Calculated properties

[EAM (force field)] L10 CuAu (P4/mmm, No. 123), under biaxial strain of -4.5% in the (100) plane: energy relative to the unstrained cell = 45.05 meV/atom, mean in-plane stress, positive in tension = -8.906 GPa
[MACE-MPA-0 (machine-learned potential)] Ta2WMo6 (C2/m), -2% uniaxial strain along [001]: energy relative to the unstrained cell = 6.613 meV/atom, uniaxial stress, positive in tension = -6.506 GPa
[EAM (force field)] Cu7W6 (R-3m, No. 166), ε_[1-100] = +1%, uniaxial: energy relative to the unstrained cell = 1.143 meV/atom, uniaxial stress, positive in tension = 2.658 GPa
[PET-MAD-S 1.6 (machine-learned potential)] Zn3Cd3Se5Te (P3m1, No. 156), under biaxial strain of +0.8% in the (0001) plane: energy relative to the unstrained cell = 0.976 meV/atom, mean in-plane stress, positive in tension = 0.724 GPa
[r2SCAN] WSe3O12 (C2, No. 5), ε = +2% along [001], all other strain components zero: energy relative to the unstrained cell = 2.987 meV/atom, uniaxial stress, positive in tension = 5.503 GPa
[PBEsol] AlSc3N4 (P2/m, No. 10), under biaxial strain of -0.75% in the (100) plane: energy relative to the unstrained cell = 1.924 meV/atom, mean in-plane stress, positive in tension = -3.735 GPa
[PET-OMat-S (machine-learned potential)] In8Al2P8BiSb (Pm, No. 6), under biaxial strain of +1% in the (010) plane: energy relative to the unstrained cell = 1.968 meV/atom, mean in-plane stress, positive in tension = 1.098 GPa
[LDA] HgGaCl4 (P-1), +2.4% uniaxial strain along [100], other dimensions held: energy relative to the unstrained cell = 1.564 meV/atom, uniaxial stress, positive in tension = 0.835 GPa
[PET-OMat-S (machine-learned potential)] Sn2FeBa3O9 (P-3m1, No. 164), ε_[11-20] = +1.6%, uniaxial: energy relative to the unstrained cell = 2.020 meV/atom, uniaxial stress, positive in tension = 2.830 GPa
[PET-OMat-S+D3(BJ) (machine-learned potential)] HgCoC4N4Se4 (I-4), -1.6% biaxial strain in the (001) plane (remark: doubtful: it relaxed to a cell whose proportions differ from the given one's by over 8%): energy relative to the unstrained cell = 0.632 meV/atom, mean in-plane stress, positive in tension = -0.335 GPa
[PET-MAD-S 1.6 (machine-learned potential)] AlGa4N2As3 (R3m, No. 160), under biaxial strain of -1% in the (0001) plane: energy relative to the unstrained cell = 2.158 meV/atom, mean in-plane stress, positive in tension = -1.971 GPa
[r2SCAN] lead zirconium oxide (PbZrO3) (P2_1/m, No. 11), ε_[010] = -2.4%, uniaxial: energy relative to the unstrained cell = 4.078 meV/atom, uniaxial stress, positive in tension = -3.783 GPa
[CHGNet 0.3.0 (machine-learned potential)] zirconium silicon telluride (ZrSiTe), two-dimensional (2D) nanosheet, uniaxial strain of +1% parallel to the shortest primitive vector: energy relative to the unstrained cell = 1.343 meV/atom, uniaxial stress, positive in tension = 1.392 N/m
[r2SCAN+D3(BJ)] C6H14AgN4O12 (P-1, No. 2), under biaxial strain of +1% in the (001) plane: energy relative to the unstrained cell = 0.234 meV/atom, mean in-plane stress, positive in tension = 0.441 GPa
[PBEsol] Cs2KGaF6 (Fm-3m), +3% uniaxial strain along [001], other dimensions held: energy relative to the unstrained cell = 2.443 meV/atom, uniaxial stress, positive in tension = 1.826 GPa
[PET-OMAD-S (machine-learned potential)] indium germanate (In2Ge2O7) (Fd-3m, No. 227), under biaxial strain of +1.5% in the (111) plane: energy relative to the unstrained cell = 3.898 meV/atom, mean in-plane stress, positive in tension = 3.862 GPa
[PBEsol] Ga3In2P4As (Cm, No. 8), ε_[100] = +1%, uniaxial: energy relative to the unstrained cell = 0.817 meV/atom, uniaxial stress, positive in tension = 1.225 GPa
[Tersoff (force field)] Ge7Si (Cm, No. 8), ε_[100] = +0.75%, uniaxial: energy relative to the unstrained cell = 0.571 meV/atom, uniaxial stress, positive in tension = 1.122 GPa
[PBEsol] BiAl2Rb2AsH2 (Pm, No. 6), ε_[010] = -2.4%, uniaxial: energy relative to the unstrained cell = 2.589 meV/atom, uniaxial stress, positive in tension = -1.335 GPa
[PBEsol] Sn2HgZnCu4Se6Te2 (Cm, No. 8), ε_[010] = -1.5%, uniaxial: energy relative to the unstrained cell = 1.019 meV/atom, uniaxial stress, positive in tension = -0.816 GPa
[SevenNet-l3i5 (machine-learned potential)] Ga2CuAuLa (P4/nmm, No. 129), +1% biaxial strain in (001), no Poisson relaxation: energy relative to the unstrained cell = 2.160 meV/atom, mean in-plane stress, positive in tension = 1.687 GPa
[EAM (force field)] Ag4Au2PtNi (Pm, No. 6), under biaxial strain of -3% in the (001) plane: energy relative to the unstrained cell = 23.53 meV/atom, mean in-plane stress, positive in tension = -8.500 GPa
[PBEsol] In2PAs (Pm), +2.4% biaxial strain in the (001) plane, other dimensions held: energy relative to the unstrained cell = 12.22 meV/atom, mean in-plane stress, positive in tension = 3.005 GPa
[CHGNet 0.3.0 (machine-learned potential)] SrCuSeF (P4/nmm), -0.75% biaxial strain in the (001) plane: energy relative to the unstrained cell = 0.410 meV/atom, mean in-plane stress, positive in tension = -0.472 GPa
[r2SCAN] β-magnesium silicide, ε_[111] = +1.6%, uniaxial: energy relative to the unstrained cell = 1.933 meV/atom, uniaxial stress, positive in tension = 1.813 GPa
[EAM (force field)] Al6Ni5 (Immm, No. 71), under biaxial strain of +2% in the (001) plane: energy relative to the unstrained cell = 7.806 meV/atom, mean in-plane stress, positive in tension = 4.837 GPa
[PET-OMat-S (machine-learned potential)] L10 PtCo, ε_[001] = -0.5%, uniaxial: energy relative to the unstrained cell = 0.177 meV/atom, uniaxial stress, positive in tension = -0.835 GPa
[MACE-MPA-0 (machine-learned potential)] Ni2Co2RuSi10 (R3m, No. 160), under biaxial strain of -3.6% in the (0001) plane: energy relative to the unstrained cell = 26.40 meV/atom, mean in-plane stress, positive in tension = -8.452 GPa
[r2SCAN] Cd3STe2 (Imm2, No. 44), under biaxial strain of -3% in the (001) plane: energy relative to the unstrained cell = 8.480 meV/atom, mean in-plane stress, positive in tension = -1.387 GPa
[PET-OMat-S (machine-learned potential)] D022 InPd3, -3% biaxial strain in (001), no Poisson relaxation: energy relative to the unstrained cell = 29.40 meV/atom, mean in-plane stress, positive in tension = -10.44 GPa
[MACE-MPA-0 (machine-learned potential)] Zn2Pt5Nb (I4/mmm, No. 139), under biaxial strain of -3% in the (001) plane: energy relative to the unstrained cell = 24.73 meV/atom, mean in-plane stress, positive in tension = -9.283 GPa
[r2SCAN] K4Au2PBi (Amm2, No. 38), ε = +2% along [100], all other strain components zero: energy relative to the unstrained cell = 0.918 meV/atom, uniaxial stress, positive in tension = 0.487 GPa